Simulation summary

low-cristobalite SiO₂(101) (single-silanol coverage: 4.9 nm⁻²), band of the Si-O stretch of OH bonded to Si (mixed with the motion of the slab's own bonds; the higher in wavenumber of 2 such; 2 modes per cell) at the reacting site before the step O-HfCl3* + MeNH2 → O-HfCl2(NHMe)* + HCl (earlier: HfCl4 binds at O-H and loses Cl as HCl), 1.6 nm² surface cell by r2SCAN+rVV10 (remark: such values missed their lab check in r2SCAN+rVV10) → intensity-weighted centroid of the harmonic frequencies 983 cm⁻¹, harmonic frequency ω of the deuterated analog (D for H) 959 cm⁻¹